P21/c HfO$_2$ with 6.25% of the cations replaced by Gd, charge-balanced by O vacancies at 1.56% site concentration, epitaxially strained to the (001) plane of the polar phase at 0% biaxial strain, in its own lowest-energy orientation, single Hf$_{30}$Gd$_2$O$_{63}$ SQS; r2SCAN meta-GGA (remark: not checked against measurements); ΔE vs. polar Pca21 film -36.2 meV per formula unit